Calculations on KI (Cmcm, No. 63) with DFT-PBE yield a magnetic moment per atom of 0.00 μB/atom.

With DFT (r2SCAN), we obtain for Ba$_2$WO$_5$ (Pnma, No. 62) a volumetric mass density of 7.28 g/cm³, a decomposition energy (negative if stable) of -23 meV atom⁻¹ and a cohesion energy of 6.23 eV atom⁻¹.

Calculations on Lu$_{12}$Ni$_7$ (Im$\bar{3}$, No. 204) with the learned potential PET-OMATPES, at its own relaxed structure and not DFT's yield a MLIP-relaxed volume of 20.99 Å3/atom, a MLFF-predicted E$_{form}$ after MLFF relaxation of -0.323 eV atom⁻¹ and a machine-learned force field energy above the hull of competing phases at MLFF-optimised geometries of 67 meV atom⁻¹.

Calculations on Y2ZnS4 (Fd-3m) with hybrid DFT (HSE06) yield a magnetic moment per atom of 0.00 μB/atom.